DFT results

We ran DFT (PBE) on Pb$_2$Cs$_2$Cl$_3$I$_3$ (Pmmm) and found that its formation energy per atom is -1.32 eV per atom.
We ran r2SCAN meta-GGA on AlGaAu$_3$La (P2/m) and found that its electronic density of states near the Fermi level (within about 0.2 eV) is 0.418 states/eV per atom.